zinc blende SiC, fluorine interstitial defect (Fᵢ), q = +1, n_def = 1 × 10²⁰ cm⁻³, no scattering by free carriers | PBEsol (partly with r²SCAN force constants) + T-matrix and Boltzmann transport (remark: the same calculation in r2SCAN missed its lab check on dopants that give free carriers; the defect's scattering is probably a little low; may not be converged in the phonon mesh; from a small supercell, whose images affect the defect strongly; rough, as an atom is too loosely held to be harmonic) | lattice thermal conductivity at 300 K (with only the defect's force-constant change, as if it had no mass): 312 W/(m K)
monoclinic HfO₂ (P2₁/c), substitutional tin impurity at the hafnium site (SnHf), charge state -2, free-carrier scattering neglected, defect concentration 1 × 10²⁰ cm⁻³, directionally averaged | PBEsol (partly with r²SCAN force constants) + T-matrix and Boltzmann transport (remark: the same calculation in r2SCAN missed its lab check on dopants that give free carriers; the defect's scattering is probably a little low; the host's anharmonic force constants fit less well than usual) | lattice thermal conductivity at 300 K (free paths limited by boundaries to 20 nm): 4.72 W/(m K) | lattice thermal conductivity at 300 K (free paths limited by boundaries to 100 nm): 7.12 W/(m K) | lattice thermal conductivity at 300 K (free paths limited by boundaries to 1000 nm): 9.79 W/(m K)
wurtzite BeO (P63mc), Cr on Be's site, charge -1, 5 unpaired electrons, no free-carrier scattering, averaged over directions | HSE06 (partly with r²SCAN force constants) + T-matrix and Boltzmann transport (remark: the same calculation in r2SCAN missed its lab check on dopants that give free carriers; the defect's scattering is probably a little low; leaves out scattering by the defect's spin or reorientation) | lattice thermal conductivity at 300 K (1e17 defects/cm³): 381 W/(m K) | lattice thermal conductivity at 300 K (1e18 defects/cm³): 373 W/(m K) | lattice thermal conductivity at 300 K (1e19 defects/cm³): 318 W/(m K) | lattice thermal conductivity at 300 K (1e20 defects/cm³): 158 W/(m K) | lattice thermal conductivity at 300 K (1e21 defects/cm³): 42.8 W/(m K)
cubic diamond (C), iridium at a substitutional site (IrC), q = +1, n_def = 1 × 10²⁰ cm⁻³, no scattering by free carriers | r²SCAN + T-matrix and Boltzmann transport (remark: this method missed its lab check on dopants that give free carriers) | lattice thermal conductivity at 300 K (free paths limited by boundaries to 20 nm): 63.7 W/(m K) | lattice thermal conductivity at 300 K (free paths limited by boundaries to 100 nm): 177 W/(m K) | lattice thermal conductivity at 300 K (free paths limited by boundaries to 1000 nm): 337 W/(m K)
alpha-Ga₂O₃, substitutional molybdenum impurity at the gallium site (MoGa), charge state +3, free-carrier scattering neglected, defect concentration 1 × 10²⁰ cm⁻³, directionally averaged | PBEsol (partly with r²SCAN force constants) + T-matrix and Boltzmann transport (remark: the same calculation in r2SCAN missed its lab check on dopants that give free carriers; the defect's scattering is probably a little low; the change in the bonds probably reaches beyond the atoms calculated) | lattice thermal conductivity at 300 K (free paths limited by boundaries to 20 nm): 4.91 W/(m K) | lattice thermal conductivity at 300 K (free paths limited by boundaries to 100 nm): 7.16 W/(m K) | lattice thermal conductivity at 300 K (free paths limited by boundaries to 1000 nm): 10.3 W/(m K)
rhombohedral GaInZnO₄ (R3m), substitutional boron impurity at the indium site (BIn), ordered host, q = 0, B relaxes off-site to an interstitial-like position next to a vacancy, n_def = 1 × 10²⁰ cm⁻³, isotropic average | PBEsol (partly with r²SCAN force constants) + T-matrix and Boltzmann transport (remark: the same calculation in r2SCAN missed its lab check; the real, disordered material conducts heat much less well) | lattice thermal conductivity at 300 K (with only the defect's mass change): 21.5 W/(m K) | lattice thermal conductivity at 300 K (with only the defect's force-constant change): 15.7 W/(m K)
corundum (Al₂O₃), substitutional arsenic impurity at the oxygen site (AsO), charge state +5, off-site As (interstitial–vacancy-like), free-carrier scattering neglected, defect concentration 1×10²⁰ cm⁻³, directionally averaged | r²SCAN + T-matrix and Boltzmann transport (remark: this method missed its lab check on dopants that give free carriers; the defect's scattering is probably a little low) | lattice thermal conductivity at 300 K (free paths limited by boundaries to 20 nm): 8.93 W/(m K) | lattice thermal conductivity at 300 K (free paths limited by boundaries to 100 nm): 12.8 W/(m K) | lattice thermal conductivity at 300 K (free paths limited by boundaries to 1000 nm): 17.7 W/(m K)
AlSb (F-43m), Ge on Al's site, charge +1, no free-carrier scattering | HSE06 (partly with r²SCAN force constants) + T-matrix and Boltzmann transport (remark: the same calculation in r2SCAN missed its lab check on dopants that give free carriers; the defect's scattering is probably a little low) | lattice thermal conductivity at 300 K (1e17 defects/cm³): 68.6 W/(m K) | lattice thermal conductivity at 300 K (1e18 defects/cm³): 68.1 W/(m K) | lattice thermal conductivity at 300 K (1e19 defects/cm³): 64.4 W/(m K) | lattice thermal conductivity at 300 K (1e20 defects/cm³): 46.1 W/(m K) | lattice thermal conductivity at 300 K (1e21 defects/cm³): 20.3 W/(m K)
bixbyite In2O3 (Ia-3), Fe on In's site, S6-symmetric In site, neutral, 5 unpaired electrons, 1e20 defects/cm³ | r²SCAN + T-matrix and Boltzmann transport (remark: this method missed its lab check; leaves out scattering by the defect's spin or reorientation) | lattice thermal conductivity at 300 K (free paths limited by boundaries to 20 nm): 3.72 W/(m K) | lattice thermal conductivity at 300 K (free paths limited by boundaries to 100 nm): 6.22 W/(m K) | lattice thermal conductivity at 300 K (free paths limited by boundaries to 1000 nm): 10.5 W/(m K)
wurtzite GaN (P63mc), Hg on Ga's site, charge -1, no free-carrier scattering, 1e20 defects/cm³, averaged over directions | r²SCAN + T-matrix and Boltzmann transport (remark: this method missed its lab check on dopants that give free carriers) | lattice thermal conductivity at 300 K (with only the defect's mass change): 108 W/(m K)
cubic BAs (F4̄3m), substitutional germanium impurity at the arsenic site (GeAs), charge state -1, free-carrier scattering neglected | PBEsol (partly with r²SCAN force constants) + T-matrix and Boltzmann transport (remark: the same calculation in r2SCAN missed its lab check on dopants that give free carriers; the change in the bonds probably reaches beyond the atoms calculated) | lattice thermal conductivity at 300 K (1e17 defects/cm³): 1250 W/(m K) | lattice thermal conductivity at 300 K (1e18 defects/cm³): 1250 W/(m K) | lattice thermal conductivity at 300 K (1e19 defects/cm³): 1170 W/(m K) | lattice thermal conductivity at 300 K (1e20 defects/cm³): 776 W/(m K) | lattice thermal conductivity at 300 K (1e21 defects/cm³): 292 W/(m K)
wurtzite AlN (P63mc), interstitial Mg, charge +2, no free-carrier scattering, averaged over directions | HSE06 (partly with r²SCAN force constants) + T-matrix and Boltzmann transport (remark: the same calculation in r2SCAN missed its lab check on dopants that give free carriers; the defect's scattering is probably a little low) | lattice thermal conductivity at 300 K (1e17 defects/cm³): 340 W/(m K) | lattice thermal conductivity at 300 K (1e18 defects/cm³): 335 W/(m K) | lattice thermal conductivity at 300 K (1e19 defects/cm³): 299 W/(m K) | lattice thermal conductivity at 300 K (1e20 defects/cm³): 183 W/(m K) | lattice thermal conductivity at 300 K (1e21 defects/cm³): 76.0 W/(m K)